First-principles data

an M-phase (P21/c) ZrO2 (111) film with 5 layers of metal ions and vacuum on both sides (1×2 cell, bare) was studied in r2SCAN on r2SCAN+rVV10 geometries (remark: not checked against measurements), where its γ_surf (mean of both faces) equals 1.34 J m⁻², its relative energy ΔE referenced to monoclinic P21/c bulk equals 413.3 meV per cation and its abs. face-to-face vacuum-level offset equals 0.00 eV. Within LDA on r2SCAN+rVV10 geometries, a free-standing (101) film of 4 cation layers cut from polar orthorhombic (Pca21) HfO2 (polar axis c, 1×2 cell, with 1 × (O²⁻ added on the positive face and O²⁻ taken off on the negative face) per 73 Å² cell) (remark: not checked against measurements; it may have no barrier to the lower form; only metastable) is found to have a γ_surf (mean of both faces) of 2.00 J m⁻², a relative energy ΔE referenced to monoclinic P21/c bulk of 1185.0 meV per cation, a total-energy difference from the pristine slab per charge pair introduced at the surfaces (negative = stabilizing) of -0.165 eV and a vacuum level on the side the polarization points toward minus that on the opposite side of 0.00 eV. Within r2SCAN on r2SCAN+rVV10 geometries, an M-phase (P21/c) Hf0.5Zr0.5O2 (100) film with 6 layers of metal ions and vacuum on both sides (Hf and Zr in alternate planes, bare) (remark: not checked against measurements) is found to have a γ_surf (mean of both faces) of 1.84 J m⁻², a relative energy ΔE referenced to monoclinic P21/c bulk of 524.0 meV per cation and an abs. face-to-face vacuum-level offset of 0.00 eV. a ZrSi2(010) slab (Cmcm, #63) (outer planes as cut: Zr/Si2/Zr/Si at depths of 0.0/2.1/4.3/5.0 Å, axes: 3.7 × 14.8 × 3.7 Å) was studied in rev-vdW-DF2 (remark: not checked against measurements), where its γ_surf (at mid-range chemical potentials) equals 3.63 J m⁻², its γ_surf (Si-poor limit) equals 3.57 J m⁻² and its γ_surf (Si-rich limit) equals 3.70 J m⁻².